Simulation summary

Task: estimate the r2SCAN+D3(BJ) result for BiSeCl (P63mc).
Answer: calculated energy band gap 1.61 eV

Q: What does PBEsol give for ZrHfMg (P2/m) (1:1 superlattice)?
A: The calculated energy band gap is 0.00 eV.

Q: What does OFR2 give for a 2D form of Co2AsTe2 (two monolayers stacked with a 180° twist, tellurium above tellurium)?
A: The calculated energy band gap is 0.00 eV.

Q: What does mBEEF give for AgNi4Hf (F-43m)?
A: The calculated energy band gap is 0.00 eV.